When cubic Ca2PdRh (Fm-3m) (on the lattice of Ca2PdAu) is calculated with r²SCAN, the density of states within about 0.2 eV of the Fermi level is 0.402 states/eV per atom, the Drude plasma energy (mean over directions) is 5.098 eV and the resistivity times mean free path, ρλ (mean over directions) is 14.71 10⁻¹⁶ Ω m².
We ran GGA-PBEsol on tetragonal MgYScPt2 (I-4m2) (+1.5% biaxial strain in the (001) plane) and found that its density of states within about 0.2 eV of the Fermi level is 0.724 states/eV per atom, its energy relative to the unstrained cell is 3.692 meV/atom and its mean in-plane stress, positive in tension is 1.827 GPa.
When orthorhombic Zr2NiSi2 (Immm) is calculated with r²SCAN, the density of states within about 0.2 eV of the Fermi level is 0.642 states/eV per atom.
When rhombohedral InB3As4 (R3m) (at 10 GPa) is calculated with LDA, the density of states within about 0.2 eV of the Fermi level is 0.194 states/eV per atom.
We ran LDA on tetragonal Zr2Ga (I4/mmm) and found that its density of states within about 0.2 eV of the Fermi level is 0.962 states/eV per atom and its mean Fermi velocity is 3.504 10⁵ m/s.
When hexagonal MnIn (P6/mmm) (+1% uniaxial strain along [11-20]) is calculated with MS1, the density of states within about 0.2 eV of the Fermi level is 0.549 states/eV per atom, the spin polarisation near the Fermi level is -49.02 % and the largest spin moment on one atom is 3.757 μB.
When hexagonal AlSb (P6_3/mmc) is calculated with GGA-PBEsol, the density of states within about 0.2 eV of the Fermi level is 0.377 states/eV per atom and the mean Fermi velocity is 7.825 10⁵ m/s.
When TiSeTe (P3m1) (on the lattice of MnSeTe) is calculated with optB88-vdW, the density of states within about 0.2 eV of the Fermi level is 0.480 states/eV per atom and the mean Fermi velocity is 2.510 10⁵ m/s.
We ran OFR2 on orthorhombic Pt4AgTiCu4 (Pmmm) (at 5 GPa) and found that its density of states within about 0.2 eV of the Fermi level is 0.495 states/eV per atom.
We ran r²SCAN on SrZn2AlSi (Imm2) and found that its density of states within about 0.2 eV of the Fermi level is 0.211 states/eV per atom, its Drude plasma energy (mean over directions) is 4.573 eV and its resistivity times mean free path, ρλ (mean over directions) is 20.74 10⁻¹⁶ Ω m².
When cubic TiRhCoZn (F-43m) (at 20 GPa) is calculated with GGA-PBEsol, the density of states within about 0.2 eV of the Fermi level is 0.163 states/eV per atom and the mean Fermi velocity is 4.157 10⁵ m/s.
We ran AM05 on monoclinic NiCuAg3 (Cm) and found that its density of states within about 0.2 eV of the Fermi level is 0.432 states/eV per atom.
When tetragonal ScTi2PtN (I4/mcm) is calculated with rSCAN (remark: doubtful: the average over energy may be far from the value at the Fermi level itself, and can even change the other way), the density of states within about 0.2 eV of the Fermi level is 0.380 states/eV per atom.
We ran r2SCAN+rVV10 on hexagonal YZrB4 (P6/mmm) and found that its density of states within about 0.2 eV of the Fermi level is 0.222 states/eV per atom, its Drude plasma energy (mean over directions) is 5.280 eV, its Drude plasma energy (in the basal plane) is 5.490 eV, its Drude plasma energy (along c) is 4.833 eV, its resistivity times mean free path, ρλ (mean over directions) is 13.06 10⁻¹⁶ Ω m² and its resistivity times mean free path, ρλ (in the basal plane) is 11.97 10⁻¹⁶ Ω m².
When orthorhombic Ca2CuSi (Amm2) is calculated with r²SCAN, the density of states within about 0.2 eV of the Fermi level is 0.482 states/eV per atom, the mean Fermi velocity is 4.095 10⁵ m/s, the Drude plasma energy (mean over directions) is 3.228 eV and the resistivity times mean free path, ρλ (mean over directions) is 23.03 10⁻¹⁶ Ω m².
When tetragonal Mn2B (I4/mcm) (-1% biaxial strain in the (100) plane) is calculated with GGA-PBEsol, the density of states within about 0.2 eV of the Fermi level is 0.768 states/eV per atom, the energy relative to the unstrained cell is 3.104 meV/atom and the mean in-plane stress, positive in tension is -6.048 GPa.
When cubic WN (Pm-3m) is calculated with LDA, the density of states within about 0.2 eV of the Fermi level is 0.289 states/eV per atom.
We ran r²SCAN on Ti3MoRu2 (P4/mmm) (on the lattice of Zr3MoRu2) and found that its density of states within about 0.2 eV of the Fermi level is 0.796 states/eV per atom.
When orthorhombic WRh (Pmma) (+2.4% biaxial strain in the (010) plane, other dimensions held) is calculated with MN15-L, the density of states within about 0.2 eV of the Fermi level is 0.769 states/eV per atom and the mean Fermi velocity is 5.174 10⁵ m/s.
When tetragonal TaNi (P4/nmm) is calculated with GGA-PBEsol, the density of states within about 0.2 eV of the Fermi level is 0.553 states/eV per atom, the mean Fermi velocity is 4.455 10⁵ m/s, the shear modulus (Hill average) is 86.97 GPa, the Young's modulus (Hill average) is 231.8 GPa, the elastic constant C11 is 298.4 GPa and the elastic constant C12 is 206.0 GPa.
We ran LDA on NiAs-type NbS (P63/mmc) (+2% uniaxial strain along [1-100], other dimensions held) and found that its density of states within about 0.2 eV of the Fermi level is 0.640 states/eV per atom, its mean Fermi velocity is 5.225 10⁵ m/s, its energy relative to the unstrained cell is 5.438 meV/atom and its uniaxial stress, positive in tension is 5.528 GPa.
When rhombohedral CdIrF6 (R-3) is calculated with GGA-PBEsol, the density of states within about 0.2 eV of the Fermi level is 0.859 states/eV per atom, the spin polarisation near the Fermi level is -97.72 %, the shear modulus (Hill average) is 13.54 GPa, the Young's modulus (Hill average) is 34.27 GPa, the elastic constant C11 is 35.45 GPa and the elastic constant C12 is 8.69 GPa.
We ran vdW-DF3-opt2 on CsCl-type RuAl (+0.75% biaxial strain in the (110) plane) and found that its density of states within about 0.2 eV of the Fermi level is 0.808 states/eV per atom, its mean Fermi velocity is 5.478 10⁵ m/s, its energy relative to the unstrained cell is 1.879 meV/atom and its mean in-plane stress, positive in tension is 2.953 GPa.
We ran r²SCAN on cubic Ti2MoRu (Fm-3m) and found that its density of states within about 0.2 eV of the Fermi level is 0.937 states/eV per atom, its mean Fermi velocity is 4.867 10⁵ m/s, its Drude plasma energy (mean over directions) is 7.166 eV and its resistivity times mean free path, ρλ (mean over directions) is 6.059 10⁻¹⁶ Ω m².